Calculated properties

r2SCAN shifted to the HSE06 gap gives In3TaO7 (P-1) a refractive index at 589 nm (at 37° from c) of 2.11, a refractive index at 589 nm (at 47° from b) of 2.17 and a refractive index at 589 nm (at 34° from a) of 2.22.
r2SCAN+rVV10 shifted to the HSE06 gap gives Ca₃Ce₂ThAs₆ (C2/m, #12) a refractive index at 589 nm (along b) of 3.08, a refractive index at 589 nm (at 3° from a) of 3.15 and a refractive index at 589 nm (nearly perpendicular to the ab plane) of 2.82.